crystal; symmetry; case; theory; remark; result
phosphorus substituting for silicon at the (211) twin boundary in C11b WSi2; -; Si substitutional site, 3.4 Å off the boundary plane, 1 solute/0.85 nm²; r2SCAN meta-GGA; not checked against measurements; ΔE_seg from a substitutional site in bulk WSi2 (negative = attractive) -0.11 eV
4H-SiC; P63mc, hexagonal; P-for-Si substitution adjacent to a vacant Si site (P_Si–Va_Si), Si h site and Si k site, spin polarization 3 μB at q=0, 2 μB at q=-1, metastable atomic arrangement at q=0; HSE06 hybrid DFT; such values missed their lab check; "Franck–Condon relaxation energy in charge state 0 after a vertical transition from charge state -1 0.29 eV; Huang–Rhys factor on the q = 0 potential energy surface, starting from the q = -1 structure 4.3; effective phonon energy ħΩ in charge state 0, along the 0/-1 configuration coordinate 57 meV; Franck–Condon relaxation energy in charge state -1 after a vertical transition from charge state 0 0.28 eV; Huang–Rhys factor on the q = -1 potential energy surface, starting from the q = 0 structure 4.1; effective phonon energy ħΩ in charge state -1, along the 0/-1 configuration coordinate 57 meV"